Simulation summary

When a Zn atom (bonded to 3 O; 3.38 Å from the defect) at an O vacancy holding one H (charge -1; as H on metal; the missing O was bonded to 3 In; nearest metals In at 2.0 Å, In at 2.2 Å, In at 2.3 Å, Ga at 3.2 Å and Zn at 3.6 Å) in low-density amorphous InGaZnO₄ (4.75 g/cm³) is calculated with HSE06 on r²SCAN geometries (remark: such values missed their lab check; a learned potential made the glass; it may ionize in a larger cell; metals trap two of the electrons, and in HSE06 such forms are almost never as stable as charge +1), the nuclear quadrupole coupling constant C_Q of ⁶⁷Zn is 51.6 MHz.